Simulation summary

## a single Rh adatom on Rh(111) with Au in a quarter of its top layer
DFT-PBEsol results
remark: functionals disagree on its spin; the added element's arrangement is assumed
distance to the closest Rh atom at the energetically most favorable site: 2.46 Å
height h at the preferred adsorption site, above the top atom of the clean surface: 1.68 Å
Bader charge at the most stable site: 0.05 e
abs(μ_spin) on the adatom (Hirshfeld, lowest site): 0.00 Bohr magnetons